A germanium atom occupying a sulfur lattice site (GeS) in B1 PbS was studied in HSE06, where its nearest-neighbour Ge–S distance, charge state +2 equals 2.31 Å, its off-center displacement of Ge (charge state +2) equals 0.83 Å, its nearest-neighbour Ge–Pb distance, charge state -1 equals 2.89 Å and its off-center displacement of Ge (charge state -1) equals 0.00 Å.